Ta on Y's site in cubic Y2O3 (space group Ia-3) (on the 24d site with 6 O neighbours at a mean 2.28 Å) was studied in HSE06 hybrid DFT (remark: a charge may not be stable), where its E_ZPL (hole capture, initial charge +1) equals 4.65 eV, its Franck–Condon shift for hole capture at charge +1 equals 1.08 eV, its average phonon energy for hole capture in charge state +1 equals 74 meV, its lower limit of the Huang-Rhys parameter for hole capture at q = +1 equals 14.6, its classical energy barrier for hole capture by multiphonon emission at charge +1 equals 2.95 eV and its emission peak energy for radiative hole capture in charge state +1 equals 3.57 eV.
A Zn atom (neighbours O at 1.94, 1.99, 2.07 and 2.21 Å; H at 1.78 Å; nearest metal In at 3.05 Å; 1.78 Å from the defect) at interstitial H (charge 0; as H on metal; nearest metals Zn at 1.7 Å, Zn at 1.8 Å, In at 2.4 Å, Zn at 3.2 Å and In at 3.3 Å) in amorphous In-Zn oxide (In:Zn = 1:1) was studied in r2SCAN meta-GGA (remark: a learned potential made the glass; the structure isn't a minimum in HSE06; this form is never the stable one in HSE06), where its s-like net spin within the atom's PAW radius equals -0.009 electrons, its p-projected spin density integrated over the atomic PAW sphere equals 0.006 electrons and its nd↑ − nd↓ in the atom's PAW sphere equals 0.059 electrons.
A substrate-free layer, 0.44 nm thick, parallel to the (11-20) plane of tungsten monocarbide (space group No. 187) (at 300 K, for charge transport in the [1-100] direction in a slab of 3 atomic planes) was studied in PBEsol on rescaled r2SCAN geometries (remark: not checked against measurements; functionals differ widely on its moments), where its Sharvin conductance per width GSh/W at a Fermi-level offset of -0.2 eV equals 4.70 G₀/nm, its Sharvin conductance per width GSh/W at a Fermi-level offset of -0.1 eV equals 4.22 G₀/nm, its Sharvin conductance per width GSh/W at a Fermi-level offset of +0.1 eV equals 2.64 G₀/nm and its Sharvin conductance per width GSh/W at a Fermi-level offset of +0.2 eV equals 2.64 G₀/nm.
a single gas-phase pair of neutral Cr and Cs atoms (lowest electronic state found, classical scattering, repulsive part of the potential, vs. center-of-mass energy) was studied in scalar-relativistic ωB97M-V (remark: not checked against measurements), where its σm at 100 eV equals 4.68 Å², its σm at 300 eV equals 2.87 Å², its σm at 1000 eV equals 1.50 Å² and its σm at 3000 eV equals 0.784 Å².
A Zr atom (bonded to 4 F, and to 2 O of the surface) of intact adsorbed ZrF4 on α-cristobalite SiO2(101) with 4.9 single silanols per nm² (coverage 0.61 per nm²) was studied in PBEsol ΔSCF on r2SCAN+rVV10 geometries (remark: its lab check passed, but had no case like this; its calibration, in a metal, may not carry over; less sure for a transition metal in a compound), where its Zr 3d5/2 core ionization energy (relative to the vacuum level of the surface with no adsorbate, calibrated using one experimental peak) equals 188.83 eV.
Within r2SCAN+rVV10, a (110)-cut slab of B1-GaN (Fm-3m) with 5 cationic layers and vacuum on both sides (uncovered surfaces) (remark: not checked against measurements; unsure, as the film's gap is nearly or fully closed in r2SCAN+rVV10; it may have no barrier to the lower form; only metastable) is found to have a γ_surf (mean of both faces) of 2.47 J/m2, a ΔE vs. bulk WZ (P63mc) of 1642.3 meV per cation, a relative energy (vs. this slab's lowest-energy structure found) of 283 meV per cation and an absolute vacuum-level difference between the two surfaces of 0.01 eV.
The ligand transfer F* + Si(CH3)4 → CH3* + SiF(CH3)3, which hands CH3 to a top Hf atom (originally bonded to 6 F) on HfF4 in amorphous form (surface area of 1.39 nm² per cell) was studied in transition-state theory on HSE06-D3(BJ)//r2SCAN+rVV10 (remark: r2SCAN+rVV10 missed its lab check on barriers; one site of one small amorphous model; the barrier may be largely the molecule's release from another site), where its log10 of the surface reaction rate constant in s⁻¹ at 150 °C, from the adsorbed state equals -5.2, its log10 of the surface reaction rate constant in s⁻¹ at 250 °C, from the adsorbed state equals -2.1 and its log10 of the surface reaction rate constant in s⁻¹ at 350 °C, from the adsorbed state equals 0.1.
the gas-phase dissociation IrCp(NCMe) → IrCp + MeCN (NCMe: acetonitrile) was studied in r2SCAN-D4//ωB97X-D3(BJ) (remark: not checked against measurements), where its bond strength (BDE, 0 K) equals 2.00 eV.
Within harmonic transition-state theory on r2SCAN+rVV10//rev-vdW-DF2, surface decomposition of SiF3I* to SiF3* + I* on the Si termination of NiSi2(111) (remark: the same calculation in rev-vdW-DF2 missed its lab check on barriers) is found to have a log10(k1/s⁻¹), forward step, T = 200 °C of 7.9, a log10(k1/s⁻¹), forward step, T = 300 °C of 8.6, a log10(k1/s⁻¹), forward step, T = 400 °C of 9.2, a log10 of the reverse rate coefficient in s⁻¹ per surface site at 300 °C, for unit coverages of the reacting species of -1.5 and a log10 of the reactive sticking coefficient at 300 °C of -4.7.
the titanium vacancy on the Si/Ti-terminated (0001) face of Ti5Si3 in the Mn5Si3 structure (bulk-truncated surface, most stable termination) was studied in RPBE (remark: not checked against measurements; its lowest form is Si vacancy plus Si on Ti's site; uses lower magnetic states in which it wasn't relaxed), where its E_f^eff at 300 °C (relative to stoichiometric bulk) equals 1.64 eV.
CH3CH2CH2 adspecies on the Al termination of Al3Ti(110) was studied in RPBE//rev-vdW-DF2 (remark: the same calculation in rev-vdW-DF2 missed its lab check), where its formation energy ΔEf with respect to gaseous CH4 and H2 equals 2.53 eV.
the reaction CH4* → CH3* + H* on Si-terminated IrSi(011) (axes b < a < c) was studied in harmonic transition-state theory on RPBE//rev-vdW-DF2, where its log10(k1/s⁻¹), forward step, T = 200 °C equals -2.0, its log10(k1/s⁻¹), forward step, T = 300 °C equals 0.1, its log10(k1/s⁻¹), forward step, T = 400 °C equals 1.6, its log10 of the reverse rate coefficient in s⁻¹ per surface site at 300 °C, for unit coverages of the reacting species equals -0.2 and its log10 of the reactive sticking coefficient at 300 °C equals -13.3.
Within r2SCAN on r2SCAN+rVV10 geometries, a free-standing (-111) slab of monoclinic (P21/c) ZrO2 with 8 cation layers (in-plane lattice constants optimized, areas taken before relaxation, unpassivated) (remark: not checked against measurements) is found to have a γ_surf (mean of both faces) of 1.13 J/m2, an energy difference E − Em (m: bulk monoclinic P21/c phase) of 196.2 meV per cation and an absolute vacuum-level difference between the two surfaces of 0.00 eV.
the interface between NaCl-type TiC(001) and fcc Ir(111) (bottom layer named first, 11:16 surface-cell coincidence, residual strain ≤ 1%, close-packed rows at 4° to those of the preceding crystal) was studied in PBEsol + spin-orbit coupling + Landauer transport (remark: the same calculation in r2SCAN missed its lab check on sharp joins of pure metals; an idealized interface), where its Sharvin-corrected specific resistance equals 3.36 fΩ m², its ⟨R⟩ for electrons incident from the bottom TiC equals 38.6 %, its average reflection probability R for electrons incident from the upper Ir side equals 89.5 % and its conductance per area from the Landauer formula equals 0.1905 ×10¹⁵ S/m².
An In atom (bonded to 5 O at 2.11 to 2.18 Å) in a-InGaZnO4 model prepared by cooling at 3 K/ps (melt-quench model no. 3, without defects) was studied in r2SCAN meta-GGA (remark: such values missed their lab check, which had only other elements; a learned potential made the glass), where its nuclear quadrupole interaction constant C_Q(¹¹⁵In) equals -125 MHz and its quadrupolar asymmetry parameter ηQ equals 0.87.
the gas-phase dissociation MoCpH(CO)3 → MoCp(CO)3 + H was studied in r2SCAN-D4//ωB97X-D3(BJ) (remark: not checked against measurements), where its bond strength (BDE, 0 K) equals 2.79 eV.
Within a mean-field microkinetic model on r2SCAN+rVV10//rev-vdW-DF2 (worse than guessing on published processes), thermal ALD of CoSi2 on Si-terminated CoSi2(111) from CoCp(CO)2, then SiH2Cl2 (doses: 10 Pa for 2 s then 100 Pa for 10 s, with 5 s purges) (remark: this model missed its lab check; growth from the precursor alone may be false; the model has no sink for the precursor's carbon, so any that stays limits growth; some by-products' volatility is assumed; no growth of CoSi2, with solid C favoured; that may be false, as this functional puts deposition too far uphill; not yet steady) is found to have a net per-cycle Co growth at 400 °C of 0.038 atoms/nm² and a net per-cycle Si growth at 400 °C of 0.093 atoms/nm².
Cu on Ga's site in beta-Ga2O3 (space group C2/m) (on the Ga site with 6 O neighbours at a mean 2.00 Å, net spin 2 μB at charge 0 and 1 μB at charge -1) was studied in HSE06 hybrid DFT (remark: such values missed their lab check), where its Franck–Condon relaxation energy in charge state 0 after a vertical transition from charge state -1 equals 0.95 eV, its HR factor, q = 0, starting at the q = -1 geometry equals 18, its effective phonon energy at charge 0, 0/-1 configuration coordinate equals 45 meV, its Franck–Condon relaxation energy in charge state -1 after a vertical transition from charge state 0 equals 1.00 eV, its HR factor, q = -1, starting at the q = 0 geometry equals 21 and its effective phonon energy at charge -1, 0/-1 configuration coordinate equals 41 meV.
Within RPBE, the Cu monomer on Ta(110) with a quarter of the first-layer atoms replaced by Mg (remark: not checked against measurements; the added element's arrangement is assumed) is found to have an Ea for hopping along the fast-diffusion direction of 0.681 eV.
The reaction Si-O + HF → Si-F + H-O of one molecule with one Si-O bond in amorphous Hf2Si2O5N2 network (at one representative 1.68 Å bond, attacked Si coordinated to 2 O and 2 N, leaving O coordinated to 1 Si and 2 Hf at 92° and 127° to that bond) was studied in transition-state theory on r2SCAN+rVV10 (remark: not checked against measurements; a learned potential made the glass; other bonds change too; may be several orders of magnitude too high; the search is unsure in glasses with a metal; the highest of 2 saddles; the attacked bond doesn't fully break; a higher saddle may lie on the way; no tunnelling or back reaction), where its log₁₀ of the elementary-step rate constant in s⁻¹ once the molecule has reached the bond, at 25 °C equals -5.8 and its base-10 logarithm of the per-bond reaction rate in s⁻¹ under equilibrium with the gas phase (p = 1 bar, T = 25 °C) equals -6.5.
gaseous ZrF4(AsH3) (name: (arsine)tetrafluorozirconium) was studied in r2SCAN-D4//ωB97X-D3(BJ) (remark: not checked against measurements), where its vertical IP equals 11.04 eV, its adiabatic ionisation potential (AIP) for forming the cation as weakly bound fragments equals 9.51 eV, its electron affinity E(optimized neutral) − E(optimized anion) equals 0.58 eV and its anion VDE equals 1.47 eV.
Within optB88-vdW//rev-vdW-DF2, an adlayer of EtCp on Mo(110) (1.12 nm² cell) (remark: not checked against measurements; at best metastable in rev-vdW-DF2; a forced packing, past saturation) is found to have an adlayer formation energy per adsorbate at 4.5/nm², with gaseous CH4 and H2 as reference states of 5.98 eV.
Within B3LYP-D4/C-PCM, the fifth transition state in the aqueous cleavage of the Si-N bond of Si(NH2)2F-NHSiH3 (a cluster model of silicon nitride) by F⁻ (2 further explicit waters, etchant at 1 mol/L, associative path; at this point: Si-N breaks and H transfer) is found to have a Si–N(leaving group) distance of 2.149 Å and an unsigned wavenumber of the imaginary mode of 997 1/cm.
Within transition-state theory on RPBE with r2SCAN+rVV10's prefactor, a single Cu adatom on one layer of pseudomorphic Al on Ru(0001) (remark: not checked against measurements; the added element's arrangement is assumed; only a scale, as the barrier is under 3 kT) is found to have a surface-diffusion hop rate per path, lowest-barrier direction, 100 °C of 1.5e+11 s⁻¹, a surface-diffusion hop rate per path, lowest-barrier direction, 250 °C of 3.3e+11 s⁻¹ and a surface-diffusion hop rate per path, lowest-barrier direction, 400 °C of 5.1e+11 s⁻¹.
amorphous MgAl2O4 with one added Mg atom (charge state +2, averaged over the lowest-energy site in each cell) was studied in r2SCAN meta-GGA (remark: this method missed its lab check; a learned potential made the glass), where its nearest-neighbor distance of Mg equals 1.96 Å.
Within scalar-relativistic CCSD(T), a single gas-phase pair of neutral Fe and La atoms (zero of energy at infinitely separated atoms, lowest electronic state obtained) (remark: not checked against measurements) is found to have an interatomic potential at 1 Å of 136.6 eV, an interatomic potential at 1.1 Å of 80.96 eV, an interatomic potential at 1.2 Å of 48.00 eV, an interatomic potential at 1.3 Å of 27.96 eV and an interatomic potential at 1.4 Å of 15.53 eV.
Within ωB97M-V//ωB97X-D3(BJ), the gas-phase reaction Si(CH3)3(NHSi(CH3)3) + cyclo[NHSiH2NHSiH2] → Si(CH3)3(cyclo[NSiH2NHSiH2]) + Si(CH3)3(NH2) (second reactant: a molecular model of a silazane ring of two Si; surface modeled: silicon nitride) (remark: not checked against measurements; a structure keeps a stray imaginary mode) is found to have a ΔH of reaction at 298 K of -11.9 kJ mol⁻¹, a Gibbs free energy of reaction at 100 °C and 1 bar of -23.6 kJ mol⁻¹, a Gibbs free energy of reaction at 200 °C and 1 bar of -26.6 kJ mol⁻¹, a Gibbs free energy of reaction at 300 °C and 1 bar of -29.5 kJ mol⁻¹ and a Gibbs free energy of reaction at 400 °C and 1 bar of -32.4 kJ mol⁻¹.
substitutional As at a top-layer Al site of the Al/Co-terminated CoAl(110) surface was studied in r2SCAN+rVV10 on rescaled rev-vdW-DF2 geometries (remark: the same calculation in rev-vdW-DF2 missed its lab check on pure metals; the slab may have a lower magnetic state), where its substitutional impurity formation energy (μ_As set by gaseous AsH3 minus 3/2 H2, μ_Al by bulk solid Al) equals -0.96 eV and its energy of segregation from the corresponding site 4.1 Å deep to this site (negative if favorable) equals -1.88 eV.
The (Sb_{Si}–F_{i}) defect complex in elemental silicon (charge 0, atom: Si with 1 F at 1.76 Å, 3 Si at 2.36 Å and 1 Sb at 2.71 Å, 1.8 Å from the defect) was studied in PBEsol ΔSCF on r2SCAN geometries (remark: such values missed their lab check; one k-point can split like atoms by about 0.3 eV; the frozen core may make Si's shifts 10 to 20% too large), where its EB(Si 2p) − EB(Si 2p, perfect crystal) equals 0.51 eV.
rock-salt SnAs (space group Fm-3m) was studied in r2SCAN meta-GGA (remark: not checked against measurements), where its Sn s contribution to the projected density of states at the Fermi level equals 21 %, its Sn-p fraction of the projected DOS at the Fermi energy equals 33 %, its Sn-d fraction of the projected DOS at the Fermi energy equals 1 %, its As s contribution to the projected density of states at the Fermi level equals 4 %, its As-p fraction of the projected DOS at the Fermi energy equals 40 % and its As-d fraction of the projected DOS at the Fermi energy equals 1 %.
An S atom (bonded to N and Si of the surface; accepting an H bond from N) of reacted atomic S (turned into H2NS (with NH2 from the slab, on Si)) on β-Si3N4(0001) (6.0 NH2/nm², 6.0 NH/nm²) (surface coverage 0.67 nm⁻²) was studied in HSE06 ΔSCF on r2SCAN+rVV10 geometries (remark: not checked against measurements; other products may be lower), where its S 2p3/2 XPS peak shift in binding energy, referenced to S with 2 bonded H neighbours in H2S vapour equals -3.36 eV.
F on Se's site in free-standing monolayer InSe was studied in r2SCAN+rVV10 + spin-orbit coupling (remark: such values missed their lab check), where its ε(+/0) − Ev equals 1.28 eV, its Ec − ε(+/0) equals 0.76 eV, its vacuum-aligned ε(+1/0) equals -4.96 eV, its ε(0/-) − Ev equals 1.59 eV, its Ec − ε(0/-) equals 0.46 eV and its vacuum-aligned ε(0/-1) equals -4.65 eV.